Crystal & Space group & Functional & Remark & Mixing enthalpy with respect to I4mm WGeSi and I4mm MoGeSi [meV per atom] \\
\hline
ordered Mo0.5W0.5GeSi & I4_1md & r2SCAN+SOC & doubtful: it includes the strain energy of another functional's geometry & -1.922 \\